DFT results

Compound	Case	Theory	Remark	Energy to press the molecule through the layer, relative to the gas [eV]
H2 on NH-precovered Ru(0001) (9.8 NH/nm²)	surface cell area 1.02 nm²	r²SCAN+rVV10//rev-vdW-DF2	a rough estimate, and no saddle	0.23
MoBr4 adsorbed on the Br-precovered (6.5 nm⁻²), Si-terminated (112) surface of tetragonal MoSi2	surface cell area 1.24 nm²	optB88-vdW//rev-vdW-DF2	the layer has a lower arrangement that the search missed; a rough estimate, and no saddle; the path's top lies elsewhere	1.70